Simulation summary

With G₀W₀@r2SCAN, we obtain for Ca2PO3N (Pnma) a calculated difference between the direct and fundamental G0W0 band gaps without excitonic effects of 0.00 eV.
Calculations on LiLa2VO6 (R-3) with G₀W₀@r2SCAN yield a calculated difference between the direct and fundamental G0W0 band gaps without excitonic effects of 0.19 eV.
Calculations on orthorhombic calcium carbonate (P2_12_12_1) with G₀W₀@r2SCAN yield a calculated difference between the direct and fundamental G0W0 band gaps without excitonic effects of 0.00 eV.
Calculations on monazite-type calcium sulfate with G₀W₀@r2SCAN yield a calculated difference between the direct and fundamental G0W0 band gaps without excitonic effects of 0.00 eV.
Calculations on tetragonal potassium hexachlorotantalate(V) (I-4) with G₀W₀@r2SCAN yield a calculated difference between the direct and fundamental G0W0 band gaps without excitonic effects of 0.02 eV.
Calculations on Sc4(SO3)(SO4)5 (P1) with G₀W₀@r2SCAN yield a calculated difference between the direct and fundamental G0W0 band gaps without excitonic effects of 0.00 eV.
With G₀W₀@r2SCAN, we obtain for ilmenite sodium bismuthate a calculated difference between the direct and fundamental G0W0 band gaps without excitonic effects of 0.15 eV.
With G₀W₀@r2SCAN, we obtain for CaBeSiO4 (P1) a calculated difference between the direct and fundamental G0W0 band gaps without excitonic effects of 0.06 eV.
With G₀W₀@r2SCAN, we obtain for rhombohedral Li3Sc3Te2O12 (R3) a calculated difference between the direct and fundamental G0W0 band gaps without excitonic effects of 0.24 eV.
Calculations on tetragonal magnesium thiogallate (I-4) with G₀W₀@r2SCAN yield a calculated difference between the direct and fundamental G0W0 band gaps without excitonic effects of 0.00 eV.
Calculations on hexagonal CaHSBr (P6_3mc) with G₀W₀@r2SCAN yield a calculated difference between the direct and fundamental G0W0 band gaps without excitonic effects of 0.00 eV.
Calculations on KVO3 (Pbcm) with G₀W₀@r2SCAN yield a calculated difference between the direct and fundamental G0W0 band gaps without excitonic effects of 0.00 eV.
With G₀W₀@r2SCAN, we obtain for monoclinic K2HfS3 (potassium hafnium sulfide) (C2/c) a calculated difference between the direct and fundamental G0W0 band gaps without excitonic effects of 0.10 eV.
Calculations on K2MgCdBr6 (P21/m) with G₀W₀@r2SCAN yield a calculated difference between the direct and fundamental G0W0 band gaps without excitonic effects of 0.25 eV.
With G₀W₀@r2SCAN, we obtain for monoclinic Ca2SiB2O7 (C2/c) a calculated difference between the direct and fundamental G0W0 band gaps without excitonic effects of 0.13 eV.
Calculations on trigonal RbSc(SeO4)2 (P-3) with G₀W₀@r2SCAN yield a calculated difference between the direct and fundamental G0W0 band gaps without excitonic effects of 0.09 eV.